Calculated properties

Within r2SCAN meta-GGA, monoclinic Y4Ge2SeS [No. 10] is found to have an average Bader charge of Y of 1.77 e, an average Bader charge of Ge of -2.04 e, an average Bader charge of Se of -1.48 e and an average Bader charge of S of -1.53 e. Within r2SCAN meta-GGA, tetragonal IrInO4 [No. 109] is found to have a Bader volume averaged over In sites of 11.4 Å^3, a Bader volume averaged over Ir sites of 11.7 Å^3 and a Bader volume averaged over O sites of 11.9 Å^3. Within HSE06 hybrid DFT, K2CuH2F8 [P21/c] is found to have a calculated direct gap Eg^dir of 2.59 eV. hexagonal GaNi3Te2 [No. 194] was studied in r²SCAN+rVV10, where its average interband dielectric loss factor ε″ over the 800–2500 nm band equals 28.